1. pristine rutile SnO2(110), F atom (in F5Mo; bonded to Mo; F-Mo 1.85 Å) of reacted MoF6 (split into F5Mo (on O and Sn) and F (on Sn)), 0.78 nm⁻² coverage: r2SCAN ΔSCF on r2SCAN+rVV10 geometries (remark: not checked against measurements; other products may be lower) initial-state term of ΔEB(F 1s) relative to F attached to Mo in MoF6 gas -0.30 eV
2. Ge4Se3S in P-1, molybdenum dopant on a germanium site (MoGe), ordered alloy, 2i site coordinated by 1 S and 2 Se, mean distance 2.53 Å: DD-RSH-CAM shortest Mo–S bond length, q = +1 2.43 Å, magnitude of the Mo displacement from its lattice site for defect charge +1 0.74 Å, shortest Mo–S bond length, q = 0 2.46 Å, magnitude of the Mo displacement from its lattice site for defect charge 0 0.82 Å, shortest Mo–S bond length, q = -1 2.47 Å, magnitude of the Mo displacement from its lattice site for defect charge -1 0.88 Å
3. single adatom of Mn at a step of type A (square microfacet) on Au(111): transition-state theory on PBEsol with r2SCAN+rVV10's prefactor (remark: the same calculation in r2SCAN+rVV10 missed its lab check on barriers; the prefactor is assumed, and may be tenfold off; only a scale, as the barrier is under 3 kT) exchange rate per path for step descent at 25 °C 2.1e+11 s⁻¹, exchange rate per path for step descent at 100 °C 3.1e+11 s⁻¹, exchange rate per path for step descent at 250 °C 4.9e+11 s⁻¹, exchange rate per path for step descent at 400 °C 6.3e+11 s⁻¹
4. SiH2CH3 on Si-terminated tetragonal MoSi2(112) with 12.1 preadsorbed O atoms per nm², surface cell area 1.24 nm²: optB88-vdW//rev-vdW-DF2 (remark: the same calculation in rev-vdW-DF2 missed its lab check on clean surfaces; the surface itself rearranges; the layer has a lower arrangement that the search missed; may include a further rebuilding of the surface) formation energy (gas-phase references: CH4, SiH4, H2) -0.13 eV, adsorption energy penalty vs. the clean surface (positive = weaker binding) 0.53 eV
5. V_O–H pair near the orthorhombic Hf0.5Zr0.5O2(100)/amorphous SiO2 heterointerface, in orthorhombic Hf0.5Zr0.5O2, 5.9 Å from interface 1: HISS (remark: one site in one model; the passivant doesn't stay bonded at the defect; a nearby site is lower; a lower state of another sort isn't counted; its depth differs with its charge; not checked against measurements) binding energy (positive if bound) relative to a free H atom (Fermi level at the VBM of orthorhombic Hf0.5Zr0.5O2) 5.43 eV
6. wurtzite aluminum nitride, magnesium–titanium defect pair (MgAl–TiAl), charge +1, spin 1/2, about Cs symmetry, nucleus: N with 3 Al at 1.91 Å and 1 Mg at 2.21 Å, with the most spin: HSE06 hybrid DFT integrated p spin density inside the atomic PAW sphere 0.431 electrons
7. alpha-aluminum oxide in R-3c, platinum dopant on an aluminum site (PtAl), most stable configuration of each charge state: r2SCAN meta-GGA (remark: the supercell may bias an open shell's anisotropy; not checked against measurements) formation energy shift per percent of tensile biaxial (001) strain, q = -1, at EF = EV -419 meV/%, strain sensitivity of the charged-state formation energy at the VBM, q = -1, uniaxial tensile stress along [100], signed per unit tensile strain -148 meV/%
8. ZB indium(III) phosphide, carbon–tin defect pair (CP–SnIn), charge 0, C3v symmetry, local vibrational mode: the highest of 2, mainly a stretch of Sn-C: r2SCAN meta-GGA mode kinetic energy fraction on the defect C 0.95, fraction of the mode's kinetic energy on a Sn atom 2.20 Å from the defect's C atom 0.03, angle between ⟨111⟩ and the displacement of the defect C atom 0 deg
9. Ge4SeS3 in P-1, iodine dopant on a sulfur site (IS), ordered alloy, Wyckoff position 2i, coordinated by 3 Ge at an average distance of 2.43 Å: r2SCAN+rVV10 with HSE06 band edges + a hydrogenic model with r2SCAN's band mass (remark: this method missed its lab check) transition level ε(1+/0) measured from the VBM 1.59 eV, transition level ε(1+/0) measured down from the CBM 0.03 eV
10. Li and Hf co-doped wurtzite AlN (2.08% and 4.17% of cation sites, respectively), σ = 0, Al45Hf2LiN48 SQS (one configuration), lowest path found for P reversal of 48 f.u., no constraint on the path: r2SCAN+rVV10 V‡ per cation site 21.55 Å3, ratio of lattice constants c/a at the transition state 1.615, calculated bandgap (at the transition state) 3.73 eV
11. conversion of Ni(CH3N(CH2)CH2CH2N(CH3)CH3)Cl2* to NiCl2* plus CH3N(CH2)CH2CH2N(CH3)CH3* on the Ni2Al3(10-11) slab terminated by aluminum: harmonic transition-state theory on rev-vdW-DF2 (remark: this method missed its lab check on barriers) log10 of the forward rate constant in s⁻¹ at 200 °C 7.2, log10 of the forward rate constant in s⁻¹ at 300 °C 8.3, log10 of the forward rate constant in s⁻¹ at 400 °C 9.0, log10 of the backward rate constant in site⁻¹ s⁻¹ at 300 °C and unit coverages 4.1
12. β-Si3N4(0001) with 6.0 NH2 and 6.0 NH per nm², band of the symmetric N-H stretch of hydrogen-bonded NH2 bonded to Ru and Si (one mode per cell) at the reacting site after the step Ru(chd)(CO)3 → Ru(chd)(CO)2* + CO (chd = 1,3-cyclohexadiene), 1.5 nm² cell: r2SCAN+rVV10 (remark: the product may have lower forms) bond length averaged over the stretching bonds 1.021 Å, k∥ (Cartesian, interatomic, along the bond) 37.8 eV/Å², H···N H-bond distance 2.14 Å
13. wurtzite-phase CdS (P6_3mc) with an Ga concentration of 5.5×10²⁰ cm⁻³ (2.78% of the Cd sites), periodically arranged neutral impurities, cell dimensions from r2SCAN+rVV10 for the undoped crystal, no spin-orbit interaction: r2SCAN meta-GGA (remark: the same calculation in HSE06 missed its lab check) Fermi energy EF above the valence-band maximum (VBM) 2.519 eV, increase in the optical absorption threshold energy 1.001 eV, electron optical mass 0.380 m_e, bare free-carrier plasmon energy 1.42 eV
14. solid Ti(C6H6NO)2(OiPr)2 (C6H6NO has SMILES Cc1cccc([O-])n1), molecular crystal, space group P21/c, 8 formula units per primitive cell: PBE0-D4//rev-vdW-DF2 (remark: the same calculation in rev-vdW-DF2 missed its lab check on differences between like compounds) sublimation energy excluding zero-point and thermal contributions 124.8 kJ/mol, sublimation enthalpy at 298 K from the static energy with a −2RT correction 119.8 kJ/mol, D4 term of the sublimation energy excluding zero-point and thermal effects 127.9 kJ/mol
15. loss of SiH3 from adsorbed Si3H8, giving SiH3SiH2* and SiH3*, on Si-terminated Mo3Si(110) already carrying 3.7 N(CH3)2 per nm², surface cell area 1.35 nm²: RPBE//rev-vdW-DF2 (remark: not checked against measurements; the layer rearranges into a higher form than its reference, and a lower one may exist; an adsorbate has partly split; the search may have missed a lower arrangement of the layer) reaction energy with each species adsorbed separately -0.39 eV
16. amorphous indium gallium oxide with an atomic In:Ga ratio of 1:1, O atom (bonded to 2 In and 1 Ga; to 1 In and 2 Ga without the defect; 2.14 Å from the defect) at an O vacancy (charge +2; the missing O was bonded to 3 In and 1 Ga; nearest metals In at 2.1 Å, Ga at 2.2 Å, In at 2.3 Å, In at 2.6 Å and Ga at 3.4 Å): HSE06 on r2SCAN geometries (remark: such values missed their lab check; a learned potential made the glass; the sign means little, as η is near 1) C_Q(¹⁷O) 6.31 MHz